Computed values

According to PBEsol, the dilute limit of Co doping in copper silicide CuSi (No. 71) has a heat of solution of cobalt on the copper sublattice of -1.06 eV, an enthalpy of solution of Co substituting for Cu at the solubility limit of 0.68 eV and a volume change per Co atom substituting for Cu of -3.9 Å^3.